Calculated properties

compound; space group; case; functional; density of states within about 0.4 eV of the Fermi level [states/eV per atom]
Y2IrGa; P4/mmm; -; HSE06; 0.406
Mg5Rh6Cu; Immm, orthorhombic; -; WC; 0.904
TiAl; Pmma; Hf substituting for Ti (next to 6 Al and 6 Ti), 1 in 16; r2SCAN; 0.924
LaZr8; I4/mmm, tetragonal; -; r2SCAN+SOC; 1.342
Pd5Au2Cu; I4/mmm, tetragonal; neutral Cu-on-Au antisite defect, 32-atom cell; HISS; 0.457
Ti2VGe6; C222, orthorhombic; neutral vacant Ge site (next to 5 Ge, 4 Ti and 1 V), 36-atom cell; LDA; 0.538
Y4AsSe3; Pm-3m, cubic; substitutional Cl impurity at the Se site, 1 in 12; r2SCAN; 0.450
Ti2NbSb; P4/mmm, tetragonal; -; r2SCAN+SOC; 0.752